First-principles data

formula & symmetry & functional & electron band mass [mₑ] \\
\hline
rhombohedral Be$_{3}$ZnS$_{2}$Se$_{2}$ & No. 160 & mBJ & 0.42 \\